Ni1 Pt2 Ru3 (Cm), (010)-oriented surface, 4.1 Å thin film; HSE06 (remark: doubtful: it includes the strain energy of another functional's geometry); surface formation energy: 2.2 J/m2